Calculated properties

Q: What does SevenNet-l3i5 (machine-learned potential) give for triclinic SnHf2SiO8 (#2)?
A: The VRH shear modulus G is 103.2 GPa, the Hill-averaged Young's modulus is 265.5 GPa, the maximum phonon frequency at Γ (simulation cell) is 787.1 cm⁻¹, the ΔH_mix relative to SnSi3O8 (C2/m) and SnHf3O8 (C2/m) is 57.76 meV per atom, the isotropic Poisson ratio (VRH) is 0.286 and the polycrystalline longitudinal elastic wave velocity v_l is 6.697 km/s.

Q: What does DFT (LDA) give for zinc-blende SiGe (F-43m)?
A: The VRH shear modulus G is 61.96 GPa, the Hill-averaged Young's modulus is 149.8 GPa, the elastic stiffness c11 is 147.9 GPa, the elastic stiffness c12 is 54.60 GPa and the elastic stiffness c44 is 74.91 GPa.

Q: What does MACE-MPA-0 (machine-learned potential) give for MgCdZn2Ge2O8 (Imm2)?
A: The VRH shear modulus G is 53.19 GPa, the Hill-averaged Young's modulus is 141.9 GPa, the maximum phonon frequency at Γ (simulation cell) is 679.2 cm⁻¹ and the ΔH_mix relative to CdZnGeO4 (Imma) and MgZnGeO4 (Imma) is 9.842 meV per atom.

Q: What does MACE-MPA-0+D3(BJ) (machine-learned potential) give for monoclinic SnPtSSe3 (#6)?
A: The VRH shear modulus G is 21.12 GPa, the Hill-averaged Young's modulus is 54.40 GPa and the isotropic Poisson ratio (VRH) is 0.288.

Task: estimate the MACE-MPA-0 (machine-learned potential) result for rhombohedral Cd2Ti3O8 (#166).
Answer: VRH shear modulus G 46.89 GPa, Hill-averaged Young's modulus 126.1 GPa, elastic stiffness c11 251.0 GPa, elastic stiffness c12 105.7 GPa, elastic stiffness c13 87.03 GPa and elastic stiffness c33 176.0 GPa

Q: What does PET-MAD-S 1.6 (machine-learned potential) give for monoclinic Mg2GeSnN4 (#7)?
A: The VRH shear modulus G is 77.70 GPa, the Hill-averaged Young's modulus is 196.4 GPa and the maximum phonon frequency at Γ (simulation cell) is 726.4 cm⁻¹.

Task: estimate the MACE-MPA-0 (machine-learned potential) result for SnPb5O8 (P42212).
Answer: VRH shear modulus G 15.32 GPa, Hill-averaged Young's modulus 41.24 GPa, maximum phonon frequency at Γ (simulation cell) 542.8 cm⁻¹, ΔH_mix relative to Pb3O4 (P42/mbc) and Sn3O4 (P42/mbc) -99.39 meV per atom and isotropic Poisson ratio (VRH) 0.346

Task: estimate the PET-MAD-S 1.6+D3(BJ) (machine-learned potential) result for tetragonal Cu2GaBSe4 (#82).
Answer: VRH shear modulus G 36.91 GPa, Hill-averaged Young's modulus 95.43 GPa, elastic stiffness c11 109.1 GPa, elastic stiffness c12 60.78 GPa, elastic stiffness c13 61.16 GPa and elastic stiffness c33 106.1 GPa

Task: estimate the MACE-MPA-0 (machine-learned potential) result for monoclinic CaCd2C3N6 (#12).
Answer: VRH shear modulus G 23.86 GPa, Hill-averaged Young's modulus 65.16 GPa, maximum phonon frequency at Γ (simulation cell) 2052 cm⁻¹, ΔH_mix relative to CaCN2 (R-3m) and CdCN2 (R-3m) -4.846 meV per atom, isotropic Poisson ratio (VRH) 0.365 and polycrystalline longitudinal elastic wave velocity v_l 5.471 km/s

Task: estimate the SevenNet-l3i5 (machine-learned potential) result for rhombohedral Ga5Sb4Bi (#160).
Answer: VRH shear modulus G 15.93 GPa, Hill-averaged Young's modulus 39.12 GPa, elastic stiffness c11 45.70 GPa, elastic stiffness c12 12.91 GPa, elastic stiffness c13 11.43 GPa and elastic stiffness c33 52.89 GPa

Task: estimate the PET-OMAD-S (machine-learned potential) result for monoclinic PdAu2Ag (#10).
Answer: VRH shear modulus G 38.69 GPa and Hill-averaged Young's modulus 107.3 GPa

Q: What does GFN1-xTB (tight binding) give for zinc-blende AlP?
A: The VRH shear modulus G is 35.17 GPa, the Hill-averaged Young's modulus is 88.75 GPa, the elastic stiffness c11 is 95.18 GPa, the elastic stiffness c12 is 45.50 GPa, the elastic stiffness c44 is 44.41 GPa and the isotropic Poisson ratio (VRH) is 0.262.

Task: estimate the MACE-MPA-0 (machine-learned potential) result for monoclinic RuNiGe2 (#4).
Answer: VRH shear modulus G 61.05 GPa and Hill-averaged Young's modulus 160.1 GPa

Q: What does MACE-MPA-0 (machine-learned potential) give for GeSn4SiN8 (Pm)?
A: The VRH shear modulus G is 38.58 GPa, the Hill-averaged Young's modulus is 106.0 GPa, the maximum phonon frequency at Γ (simulation cell) is 811.3 cm⁻¹, the ΔH_mix relative to GeSi5N8 (Pm) and GeSn5N8 (Pm) is 16.90 meV per atom, the isotropic Poisson ratio (VRH) is 0.373 and the theoretical Vickers hardness (H_v, empirical model) is 5.826 GPa.

Q: What does MACE-MPA-0 (machine-learned potential) give for orthorhombic In2ScN3 (#36)?
A: The VRH shear modulus G is 45.83 GPa, the Hill-averaged Young's modulus is 121.1 GPa, the maximum phonon frequency at Γ (simulation cell) is 595.0 cm⁻¹, the isotropic Poisson ratio (VRH) is 0.322, the polycrystalline longitudinal elastic wave velocity v_l is 5.564 km/s and the shear sound speed (polycrystalline) is 2.854 km/s.

Task: estimate the PET-MAD-S 1.6 (machine-learned potential) result for cubic Rb2KScH6 (#225).
Answer: VRH shear modulus G 16.62 GPa, Hill-averaged Young's modulus 39.31 GPa, elastic stiffness c11 51.28 GPa, elastic stiffness c12 5.32 GPa, elastic stiffness c44 13.35 GPa and isotropic Poisson ratio (VRH) 0.182

Task: estimate the r²SCAN+rVV10 result for monoclinic Se (#5).
Answer: VRH shear modulus G 11.45 GPa, Hill-averaged Young's modulus 29.03 GPa and isotropic Poisson ratio (VRH) 0.268
Measurements on Se (P3121) find a shear modulus of 9 GPa. Measurements on Se (amorphous) find a Young's modulus of 10.21 GPa (derived from measured elastic constants) and a Poisson's ratio of 0.33.

Q: What does DFT-PBEsol give for trigonal In2CS (#156) (remark: doubtful)?
A: The VRH shear modulus G is 30.75 GPa, the Hill-averaged Young's modulus is 81.19 GPa, the elastic stiffness c11 is 134.9 GPa, the elastic stiffness c12 is 66.11 GPa, the elastic stiffness c13 is 34.15 GPa and the elastic stiffness c33 is 140.4 GPa.

Q: What does Stillinger-Weber (force field) give for Zn3HgCd4Te8 (C2)?
A: The VRH shear modulus G is 19.51 GPa, the Hill-averaged Young's modulus is 51.34 GPa, the maximum phonon frequency at Γ (simulation cell) is 260.3 cm⁻¹, the ΔH_mix relative to ZnCdTe2 (I-42d) and HgCdTe2 (I-42d) is 2.366 meV per atom, the isotropic Poisson ratio (VRH) is 0.316 and the polycrystalline longitudinal elastic wave velocity v_l is 3.446 km/s.

Q: What does PET-OMAD-S (machine-learned potential) give for SnCSi10 (C222)?
A: The VRH shear modulus G is 54.46 GPa, the Hill-averaged Young's modulus is 137.0 GPa, the maximum phonon frequency at Γ (simulation cell) is 663.7 cm⁻¹, the ΔH_mix relative to CSi5 (I-4m2) and SnSi5 (I-4m2) is -27.65 meV per atom, the isotropic Poisson ratio (VRH) is 0.257 and the theoretical Vickers hardness (H_v, empirical model) is 8.224 GPa.

Q: What does PET-OMat-S (machine-learned potential) give for monoclinic Zr4PtPd3Si3Ge (#6)?
A: The VRH shear modulus G is 80.95 GPa, the Hill-averaged Young's modulus is 207.6 GPa, the maximum phonon frequency at Γ (simulation cell) is 346.6 cm⁻¹ and the ΔH_mix relative to Zr4PtPd3Si4 (Pm) and Zr4PtPd3Ge4 (Pm) is 3.740 meV per atom.

Task: estimate the SevenNet-l3i5+D3(BJ) (machine-learned potential) result for monoclinic In6Te4SeS (#8).
Answer: VRH shear modulus G 11.15 GPa, Hill-averaged Young's modulus 29.11 GPa, maximum phonon frequency at Γ (simulation cell) 221.9 cm⁻¹, ΔH_mix relative to In6Se5S (Cm) and In6Te5S (Cm) 4.997 meV per atom and isotropic Poisson ratio (VRH) 0.305

Q: What does MACE-MPA-0 (machine-learned potential) give for trigonal InAlCO (#156)?
A: The VRH shear modulus G is 46.68 GPa, the Hill-averaged Young's modulus is 124.3 GPa, the elastic stiffness c11 is 195.2 GPa, the elastic stiffness c12 is 82.28 GPa, the elastic stiffness c13 is 87.55 GPa and the elastic stiffness c33 is 199.4 GPa.

Q: What does GFN1-xTB (tight binding) give for monoclinic InGaAl4B2P8 (#6)?
A: The VRH shear modulus G is 39.09 GPa, the Hill-averaged Young's modulus is 101.2 GPa, the maximum phonon frequency at Γ (simulation cell) is 590.9 cm⁻¹, the ΔH_mix relative to GaAl2BP4 (Pm) and InAl2BP4 (Pm) is -25.32 meV per atom, the isotropic Poisson ratio (VRH) is 0.295 and the theoretical Vickers hardness (H_v, empirical model) is 5.902 GPa.